{"compound": "L10 PdZn", "method": "PBE", "bulk modulus [GPa]": 141}